{"compound": "Zr2Sn3Se10", "space_group": "C2/m", "system": "neutral Sn vacancy (site 2 of 2), 30-atom cell", "method": "rVV10", "remark": "doubtful: it relaxed to a cell whose proportions differ from the given one's by over 8%", "computed widest DOS gap near the Fermi level EF [eV]": 0.452, "computed HOMO-LUMO energy gap ΔEHL [eV]": 0.452}
{"compound": "InMgRh₂", "space_group": "P4/mmm, no. 123", "method": "GGA-PBEsol", "DOS within ~0.4 eV of EF [states/eV per atom]": 0.365}